RPBE predicts that Se diffusion along the Σ9 (221)[1-10] symmetric tilt grain boundary in fcc Ag (remark: the same calculation in r2SCAN missed its lab check) has an excess energy of Se on a substitutional site over the most favorable Se configuration there of 0.00 eV, a relative stability of the Se_Ag–V_Ag pair (energy above the most stable Se state there) of 0.25 eV and an energy penalty for Se as an interstitial or interstitialcy relative to its most stable state there of 0.48 eV.